First-principles data

1. wurtzite AlN [No. 186], H-Sc pair (H$_{i}$–Sc$_{Al}$), charge 0, spin 1/2, about Cs symmetry, nucleus: N with 3 Al at 1.86 to 1.87 Å and 1 Sc at 2.05 Å, 2.44 Å from the atom with the most spin, mean of 2 alike: HSE06 (remark: this charge is never the stable one) ¹⁴N principal hyperfine coupling constant (smallest in magnitude) 1.67 MHz, ¹⁴N principal hyperfine coupling constant (middle by magnitude) 1.69 MHz, ¹⁴N HFC tensor principal value of greatest magnitude 8.53 MHz, core-polarization contribution to the ¹⁴N isotropic hyperfine coupling constant -1.99 MHz
2. wurtzite GaN, O-Li pair (O$_{N}$–Li$_{Ga}$), charge +1, spin 1, about C1 symmetry, nucleus: N with 3 Ga at 1.95 Å and 1 Li at 2.31 Å, with the most spin, mean of 2 alike: HSE06 ¹⁴N principal hyperfine coupling constant (smallest in magnitude) -4.50 MHz, ¹⁴N principal hyperfine coupling constant (middle by magnitude) -4.91 MHz, ¹⁴N HFC tensor principal value of greatest magnitude 47.6 MHz, core-polarization contribution to the ¹⁴N isotropic hyperfine coupling constant -17.8 MHz